AuMg, (110) surface slab, t ≈ 9 Å, outermost Mg atoms replaced with Cd; PBEsol; density of states within about 0.2 eV of the Fermi level: 0.332 states/eV per atom
Al3Ag2Co2 (space group Cm); PBE; density of states within about 0.2 eV of the Fermi level: 0.499 states/eV per atom
(11-20)-oriented GeSiC surface (space group P3m1), 9.9 Å thick film; LDA; density of states within about 0.2 eV of the Fermi level: 0.256 states/eV per atom
Sn4Cu, (110) surface slab, t ≈ 8 Å, outermost Sn atoms replaced with Au; r2SCAN (remark: doubtful); density of states within about 0.2 eV of the Fermi level: 0.390 states/eV per atom
(100)-oriented FeNi3 surface (space group I4/mmm), 7.0 Å thick film; LDA; density of states within about 0.2 eV of the Fermi level: 1.207 states/eV per atom; spin polarisation near the Fermi level: -64.37 %; largest spin moment on one atom: 2.892 μB
ScInNb2S4Se4 (space group Cm), sheet, 2 layers; PBE+D3(BJ); density of states within about 0.2 eV of the Fermi level: 0.176 states/eV per atom
(10-10)-oriented Mo3TaN4 surface (space group P-3m1), 12.3 Å thick film; r2SCAN; density of states within about 0.2 eV of the Fermi level: 0.426 states/eV per atom
SiTe2 (space group P-3m1), two-dimensional crystal, 3 ML; LDA (VWN); density of states within about 0.2 eV of the Fermi level: 0.487 states/eV per atom
Fe (space group Fm-3m), (001) surface, 3.6 Å film; PBEsol; density of states within about 0.2 eV of the Fermi level: 0.893 states/eV per atom; spin polarisation near the Fermi level: -41.03 %; largest spin moment on one atom: 2.593 μB
FeMnCl4 (space group C2/m), two-dimensional crystal, 2 ML; LDA; density of states within about 0.2 eV of the Fermi level: 0.759 states/eV per atom; spin polarisation near the Fermi level: -97.91 %; largest spin moment on one atom: 4.484 μB
In2CO (space group P3m1); PBE; density of states within about 0.2 eV of the Fermi level: 0.200 states/eV per atom
(11-20)-oriented AlB2-type MoB2 surface, 6.0 Å thick film; r2SCAN; density of states within about 0.2 eV of the Fermi level: 0.511 states/eV per atom